Computed values

YHg (Pm-3m) was studied in DFT (PBEsol), where its incompressibility equals 74 GPa.
LiIn2 (P-3m1) was studied in DFT (PBEsol) (remark: without LO-TO splitting), where its highest optical phonon frequency at Γ equals 322 cm^-1.